clean W(110), band of the antisymmetric deformation of CH3 bonded to N (the higher in wavenumber of 2 such; 2 modes per cell) at the reacting site after the step SiMe3(NMe2) → SiMe3* + NMe2*, 1.1 nm² cell
functional: r²SCAN+rVV10
remark: not checked against measurements; the product may have lower forms
infrared intensity per cell for polarization perpendicular to the surface: 7.0 km/mol

C (space group Fd-3m), Ge on C's site next to O on C's site, charge +2, atom: O with 3 C at 1.63 to 1.64 Å and 1 Ge at 1.82 Å, part of the defect
functional: r²SCAN ΔSCF
remark: such values missed their lab check; one k-point can split like atoms by about 0.3 eV
initial-state component of the O 1s XPS chemical shift, referenced to the oxygen interstitial in the 0 charge state: 6.38 eV

α-cristobalite SiO2(101) with 4.9 OCH3 per 100 Å², etch step (*O)3Si(OCH3) + HCl(g) → (*O)2SiCl(OCH3) + *OH (HCl breaking the Si-O back bond), 1.63 nm² cell
functional: HSE06-D3(BJ)//r²SCAN+rVV10
remark: r2SCAN+rVV10 missed its lab check on barriers
activation energy Ea with respect to the adsorbed reactant state: 1.60 eV
transition-state energy minus the sum of the isolated reactant energies: 1.22 eV
backward barrier: 0.10 eV
effective barrier (largest energy rise from an earlier to a later state along the pathway): 1.60 eV

monoclinic HfO2 (space group P2_1/c, #14), substitutional S on the O site complexed with the O vacancy (S(O)–V(O)), on the O site with 3 Hf neighbours at a mean 2.08 Å and the O site with 3 Hf neighbours at a mean 2.08 Å, net spin 1 μB at charge +3 and 0 μB at charge +2, in a metastable form at charge +3
functional: HSE06
remark: it has rearranged away from the named sites; one charge is never the lowest (negative U); such values missed their lab check
photoluminescence linewidth at 0 K for recombination of a conduction-band electron with the defect in charge state +3: 0.54 eV